tetragonal Cs1 O4 Rb1 Re1 in I-4, no. 82
functional: DFT-HSE06
calculated energy band gap: 2.24 eV

cubic I8 Na6 Sn1 in Fm-3m, no. 225
functional: DFT-HSE06
calculated energy band gap: 3.37 eV

Cs2GeSe4 in C2/m
functional: r2SCAN+rVV10
calculated energy band gap: 2.00 eV

monoclinic Ge1 Ni2 Pt6 in C2/m, no. 12
functional: DFT-HSE06
calculated energy band gap: 0.00 eV

CsRb2LaI6 in R3
functional: r2SCAN+rVV10
calculated energy band gap: 3.75 eV

orthorhombic Ba1 Ge2 Rh2 in Fddd, no. 70
functional: DFT-HSE06
calculated energy band gap: 0.00 eV

K2PdSb2 in Cmcm
functional: DFT-HSE06
calculated energy band gap: 1.20 eV

Y3Si2O8Cl in Pnma
functional: DFT-HSE06
calculated energy band gap: 6.32 eV